When the Te<sub>Ga</sub> defect in a-Ga<sub>0.4</sub>O<sub>0.6</sub> is calculated with HSE06 (remark: this method missed its lab check; a learned potential made the glass; only 2 of 6 sites gave a value), the standard deviation of the vertical +3 → +2 trap level above the valence band edge, taken over sites is 0.06 eV.